1. double perovskite La2FeCoO6 (R-3, rhombohedral), -2.25% strain applied along the [0001] axis: DFT-PBEsol largest atomic spin magnetic moment 3.348 Bohr magnetons, elastic strain energy 4.197 meV per atom, uniaxial stress (tension positive) -5.383 GPa
2. AuZn5 (P-62m, hexagonal): PET-MAD-S 1.6 (machine-learned potential) elastic Debye temperature θ_D 258.0 K
3. Ta5AgIn4 (P4/mmm): MGGAC spectral reflectance at 589 nm 51.01 %, index of refraction at 589 nm 2.618, imaginary part of the refractive index at 589 nm 2.878, index of refraction at 193 nm 2.000, imaginary part of the refractive index at 193 nm 2.565
4. Zr2Ti2Ge3 (C2/m, monoclinic): BLYP D(E) averaged from about 0.2 eV below to about 0.2 eV above E_F 0.669 states/eV per atom